{"compound": "trigonal Al2CaSi2", "space_group": "P-3m1", "method": "DFT-r2SCAN", "current spin polarization (I_maj − I_min)/(I_maj + I_min) [%]": 0.0}
{"compound": "monoclinic MoVRbO6", "space_group": "Cc", "method": "DFT-r2SCAN", "remark": "without LO-TO splitting", "highest phonon wavenumber at q = 0 (without LO–TO splitting) [cm⁻¹]": 950}